clean TiN(100) slab versus an a-Si3N4 slab with mixed termination (4.3 NH2 + 4.3 NH per nm²), initial uptake of bis(ethylcyclopentadienyl)ruthenium after the inhibitor 1,3-dimethylimidazol-2-ylidene (100 Pa; a full layer wherever it stays), P_prec = 10 Pa
functional: transition-state theory on optB88-vdW//r²SCAN+rVV10 (no better than guessing on published processes)
remark: r2SCAN+rVV10 missed its lab check on sticking probabilities; first steps on ideal surfaces, not a film's selectivity; one patch of a glass that a learned potential made; the slab has a lower form; this approach missed its lab check on selectivity; uptake on Si3N4 is rough; uptake on TiN(100) is rough
log₁₀(r(TiN(100))/r(Si3N4)), T = 250 °C: 2.4
log₁₀(r(TiN(100))/r(Si3N4)), T = 350 °C: 2.1